crystal; space group; system; method; largest spin moment on one atom [μB]
Cs4IrO4; C2/m; (0 1 0) surface plane, 6.7 Å film; PBEsol; 1.085